According to r2SCAN+rVV10, GeSi5 (P21/m) (remark: doubtful: it includes the strain energy of another functional's geometry) has a formation energy of 0.01 eV/atom.
According to DFT-LDA, ScTiCu4Al2 (I41/amd) (remark: doubtful: it includes the strain energy of another functional's geometry) has a formation energy of -0.39 eV/atom.